First-principles data

| crystal | case | method | migration barrier for Na by vacancies [eV] |
|---|---|---|---|
| antifluorite sodium sulfide | ion: Na, by: vacancy, directions: 1 | r2SCAN (on a learned potential's structures, which DFT didn't relax again where its forces were small, with any size correction from that potential's own relaxations) | 0.30 |